First-principles data

compound; space group; case; functional; remark; result
cubic La2O3; Ia-3; interstitial Cu; HSE06 hybrid DFT; this charge state isn't settled; shortest Cu–O bond length, q = -2 2.74 Å
ferroelectric TaLiO3; R3c, rhombohedral; substitutional Cu impurity at the Ta site; r2SCAN meta-GGA; -; "shortest Cu–O bond length, q = -4 2.07 Å; displacement of Cu from the lattice site in charge state -4 0.07 Å"
HfZrO4; Cmmm; Cu on Zr's site; DD-RSH-CAM; -; "shortest Cu–O bond length, q = -2 2.07 Å; displacement of Cu from the lattice site in charge state -2 0.01 Å; shortest Cu–O bond length, q = -3 2.16 Å; displacement of Cu from the lattice site in charge state -3 0.27 Å"